r²SCAN+D3(BJ) predicts that a neutral vacancy on the In sublattice in tetragonal NbAgIn2 (P4/mmm) (32-atom host supercell) has an electronic DOS in a window of about ±0.4 eV centered on the Fermi energy of 0.352 states/eV per atom.
r²SCAN+rVV10 predicts that a Ge-on-Al substitution (10-fold site) in δ-FeAl3Si2 (Pbcn) (1 out of 12) (remark: doubtful) has an electronic DOS in a window of about ±0.4 eV centered on the Fermi energy of 0.244 states/eV per atom.
LDA (VWN) gives orthorhombic ZrGa2 (Cmmm) an electronic DOS in a window of about ±0.4 eV centered on the Fermi energy of 0.366 states/eV per atom.
vdW-DF-cx predicts that a W-on-Nb substitution in tetragonal NbIr (P4/mmm) (x_W = 4.17%) has an electronic DOS in a window of about ±0.4 eV centered on the Fermi energy of 0.809 states/eV per atom.
r2SCAN gives a neutral Ir vacancy in LaTi2Ir2 (I4/mmm) (25-atom cell) an electronic DOS in a window of about ±0.4 eV centered on the Fermi energy of 0.935 states/eV per atom.
AM05 gives monoclinic Sc4AuSeS2 (P2/m) an electronic DOS in a window of about ±0.4 eV centered on the Fermi energy of 0.589 states/eV per atom.
r2SCAN gives Pt substituting for Rh (site 2 of 3) in Mg4FeRh5 (P4/mmm) (20% Pt) an electronic DOS in a window of about ±0.4 eV centered on the Fermi energy of 0.512 states/eV per atom, a spin polarization P close to the Fermi level of -14.31 %, a net μ_spin per cell of 4.309 Bohr magnetons and a largest atomic spin magnetic moment of 3.437 Bohr magnetons.
HSE12 predicts that a neutral vacancy on the Hf sublattice in rhombohedral HfTaVC2 (R3m) (35-atom host supercell) has an electronic DOS in a window of about ±0.4 eV centered on the Fermi energy of 0.306 states/eV per atom.
MS-PBEl predicts that a Hf-on-Zr substitution in tetragonal ZrTa2NbN4 (P4mm) (1 out of 4) has an electronic DOS in a window of about ±0.4 eV centered on the Fermi energy of 0.378 states/eV per atom.
LDA predicts that tetragonal AgNi5Te8 (I-4m2) has an electronic DOS in a window of about ±0.4 eV centered on the Fermi energy of 0.655 states/eV per atom.
PBEsol gives cubic UNi4In (F-43m) an electronic DOS in a window of about ±0.4 eV centered on the Fermi energy of 1.841 states/eV per atom.
r2SCAN predicts that a neutral Te-on-Ga antisite in In3Ga2Te5 (C2/m) (30-atom cell) has an electronic DOS in a window of about ±0.4 eV centered on the Fermi energy of 0.405 states/eV per atom.
r²SCAN+SOC gives monoclinic Sr2AgGa (P21/m) an electronic DOS in a window of about ±0.4 eV centered on the Fermi energy of 0.659 states/eV per atom.
PBEsol predicts that a Ge-on-Al substitution in cubic Pt3Al (Pm-3m) (1 out of 8) has an electronic DOS in a window of about ±0.4 eV centered on the Fermi energy of 0.554 states/eV per atom.
r2SCAN predicts that an Y-on-Sn substitution in NiAs-type AuSn (x_Y = 12.5%) has an electronic DOS in a window of about ±0.4 eV centered on the Fermi energy of 0.366 states/eV per atom.
r2SCAN gives monoclinic Sc5Co2 (C2/c) an electronic DOS in a window of about ±0.4 eV centered on the Fermi energy of 1.061 states/eV per atom.